Computed values

Within transition-state theory on optB88-vdW//r²SCAN+rVV10, tricarbonyl(1,3-cyclohexadiene)ruthenium adsorbed on a full inhibitor layer of ethanol (bound by EtOH → C2H5O* + ½ H2; 5.7 per nm²), less one molecule per cell, on bare Ru(0001) slab (in-plane cell area 1.57 nm², pressure of the gas 10 Pa) (remark: not checked against measurements; it binds more strongly between the inhibitors; with estimated vibrations) is found to have a log10 of the equilibrium site occupancy (fraction of sites) by the intact molecule at 250 °C, neglecting reactions of -6.5.
Bis(ethylcyclopentadienyl)ruthenium adsorbed on a full inhibitor layer of acetylacetone (enol) (bound by Hacac → C5H7O2* + ½ H2; 3.4 per nm²) on clean TiN(100) surface (in-plane cell area 1.78 nm², pressure of the gas 10 Pa) was studied in transition-state theory on r²SCAN+rVV10 (remark: not checked against measurements; its electronic state is in doubt; with estimated vibrations), where its log10 of the equilibrium site occupancy (fraction of sites) by the intact molecule at 250 °C, neglecting reactions equals -9.3.